non-crystalline Zn2SiO4, reaction Zn-O + NH3 → Zn-NH2 + H-O of one molecule with one Zn-O bond, site: 1.98 Å Zn–O bond (typical), attacked Zn CN 4 (O), leaving O with 1 Si and 2 Zn neighbours at 100° and 121° to the bond, transition state / r2SCAN+rVV10 (remark: a learned potential made the glass; other bonds change too; the attacked bond doesn't fully break) / Bader charge of the attacked Zn 1.31 e / Bader charge of the leaving O -1.46 e / Bader charge of the molecule's N -1.33 e / Bader charge of the transferred H 0.61 e
non-crystalline InGaZnO4, reaction Zn-O + NH3 → Zn-NH2 + H-O of one molecule with one Zn-O bond, at one 1.97 Å bond picked for a low transition state, with the attacked Zn bonded to 5 O, and the leaving O to 2 Zn, 1 Ga and 1 In at angles of 91°, 104° and 148° to the bond, in the product / r2SCAN+rVV10 (remark: a learned potential made the glass; other bonds change too; the attacked bond doesn't fully break) / Bader charge of the attacked Zn 1.24 e / Bader charge of the leaving O -1.32 e / Bader charge of the molecule's N -1.37 e / Bader charge of the transferred H 0.64 e
non-crystalline ZnSnO3, reaction Zn-O + NH3 → Zn-NH2 + H-O of one molecule with one Zn-O bond, bare glass, at a typical 1.91 Å Zn–O bond, attacked Zn bonded to 4 O, leaving O to 2 Zn and 1 Sn at 103° and 117° to the bond / r2SCAN+rVV10 (remark: a learned potential made the glass) / Bader charge of the attacked Zn 1.28 e / Bader charge of the leaving O -1.25 e